Computed values

PBEsol gives Fr2MnCdBrCl5 [Cm] an electron effective mass of 3.15 m0.
r2SCAN gives Nb4VW3Al4 [P2/m] a theoretical density of 9.189 g/cm3, a mean distance to the closest neighbouring atom of 2.703 Å, a cell parameter a of 5.117 Å, a cell length b of 5.184 Å, a lattice constant c of 7.372 Å and an angle between the a and c axes of the conventional cell of 90.55 °.
HSE06+D3(BJ) predicts that triclinic SbPO2F6 [P-1, #2] has a calculated direct band gap of 7.072 eV, a modulus of rigidity (Hill average) of 5.69 GPa, a Young's modulus E in the Hill approximation of 14.59 GPa and a Hill-averaged Poisson ratio of 0.281.
PBEsol gives Co2N [Pnnm] (remark: without LO-TO splitting) a highest Γ-point phonon frequency of 632 cm^-1.
HISS gives rhombohedral CdCN2 (cadmium cyanamide) [R-3m, #166] (-0.75% uniaxial strain along [11-20]) a calculated direct band gap of 4.340 eV.
r2SCAN predicts that rhombohedral Hf2AlC [R3m, #160] (on the lattice of Hf2GaC) has an electronic DOS in a window of about ±0.2 eV centered on the Fermi energy of 0.252 states/eV per atom and a Fermi velocity averaged over the Fermi surface of 6.060 10⁵ m/s.
PBEsol predicts that AlB2-type yttrium disilicide (+2.4% uniaxial strain along [1-100]) (remark: without LO-TO splitting) has a highest Γ-point phonon frequency of 440 cm^-1.
PBEsol gives tetragonal ordered Mg0.5Hg0.5GeAs2 [I-4, #82] a modulus of rigidity (Hill average) of 25.93 GPa, a Young's modulus E in the Hill approximation of 67.77 GPa, an elastic stiffness coefficient c11 of 84.34 GPa, an elastic stiffness coefficient c12 of 47.60 GPa, an elastic stiffness coefficient c13 of 47.15 GPa and an elastic stiffness coefficient c33 of 74.80 GPa.